Compound, Space group, Method, Atomic volume [Å³/atom]
rhombohedral F6 Rb1 Sb1, R-3, r2SCAN meta-GGA, 16.1